crystal	symmetry	method	result
LaCoAuGe2	I-4m2	DFT (r2SCAN)	saturation magnetic polarisation J_s 0.21 T; spin polarisation at the Fermi level 0.0 %
CoMn2Se4	C2/m	DFT (r2SCAN)	saturation magnetic polarisation J_s 0.79 T; spin polarisation at the Fermi level 100 %
Co2RhIrSe8	P2/m, #10	DFT (r2SCAN)	saturation magnetic polarisation J_s 0.19 T; spin polarisation at the Fermi level 13 %
Fe3Pt7	C2/m	DFT (r2SCAN)	saturation magnetic polarisation J_s 0.98 T; spin polarisation at the Fermi level -27 %
Rb2CoMnBr6	P-1, #2	r2SCAN+U+rVV10	saturation magnetic polarisation J_s 0.081 T
La8Ge5S	I-4, #82	DFT (r2SCAN)	saturation magnetic polarisation J_s 0.048 T; spin polarisation at the Fermi level 35 %
Ti12In3Ge	Pmmm, #47	DFT (r2SCAN)	saturation magnetic polarisation J_s 0.041 T; spin polarisation at the Fermi level 14 %
Rb3Ce3ZrS8	R-3m, #166	r2SCAN+rVV10	saturation magnetic polarisation J_s 0.026 T
Y4Co7Si6	Im-3m, #229	DFT (r2SCAN)	saturation magnetic polarisation J_s 0.022 T; spin polarisation at the Fermi level 22 %
Rb3Ba2PuO6	C2/m, #12	r2SCAN+U	saturation magnetic polarisation J_s 0.14 T
Y4RuAl	C2/c, #15	DFT (r2SCAN)	saturation magnetic polarisation J_s 0.025 T; spin polarisation at the Fermi level -2 %
CoNi6Rh2	C2/m, #12	DFT (r2SCAN)	saturation magnetic polarisation J_s 0.91 T; spin polarisation at the Fermi level -60 %